First-principles data

According to r2SCAN, an O atom (bonded to 2 In and 1 Zn; to 2 In and 2 Zn without the defect; 2.72 Å from the defect) at an O vacancy holding one H (charge -1; as H on metal; the missing O was bonded to 3 In; nearest metals In at 1.7 Å, In at 1.7 Å, In at 2.2 Å, Zn at 3.1 Å and Zn at 3.3 Å) in low-density a-InGaZnO<sub>4</sub> model with ρ = 4.75 g·cm⁻³ (remark: such values missed their lab check; a learned potential made the glass; it may ionize in a larger cell; metals trap two of the electrons, and in HSE06 such forms are almost never as stable as charge +1) has an oxygen-17 quadrupolar coupling C_Q of 3.44 MHz and a η<sub>Q</sub> of 0.57.
According to r2SCAN, As on Si's site next to interstitial N in diamond cubic Si (space group Fd-3m) (net spin 1 μB at charge +1 and 0 μB at charge 0) (remark: one charge is never the lowest (negative U); one charge would lose its carrier to a band) has a mass-weighted structural difference ΔQ = (Σ m<sub>i</sub> ΔR_i²)^½ between charge states +1 and 0 of 2.23 amu^½ Å and a largest atomic displacement between the +1 and 0 charge states of 0.15 Å.
According to PBEsol, RhAl (space group Pm-3m) (stretched along [100], otherwise unconstrained) (remark: past the first instability in r2SCAN) has a true stress in tension at 27.5% strain of 27.4 GPa, a true stress in tension at 30% strain of 29.5 GPa, a true stress in tension at 32.5% strain of 31.7 GPa, a true stress in tension at 35% strain of 33.9 GPa, a true stress in tension at 37.5% strain of 36.0 GPa and a true stress in tension at 40% strain of 38.0 GPa.
According to ωB97M-V//ωB97X-D3(BJ), the gas-phase protolysis VOCl3 + H2O2 → VO(OOH)Cl2 + HCl (remark: this method missed its lab check on transition metals' reaction enthalpies) has a reaction enthalpy ΔH<sub>r</sub> (298 K) of -9.2 kJ/mol, a reaction Gibbs free energy (T = 100 °C, p = 1 bar) of -5.3 kJ/mol, a reaction Gibbs free energy (T = 200 °C, p = 1 bar) of -4.4 kJ/mol, a reaction Gibbs free energy (T = 300 °C, p = 1 bar) of -3.6 kJ/mol and a reaction Gibbs free energy (T = 400 °C, p = 1 bar) of -3.0 kJ/mol.